[r²SCAN+rVV10] AgRhTe4 [P2_1/c]: shear modulus G = 34 GPa, elastic modulus = 88 GPa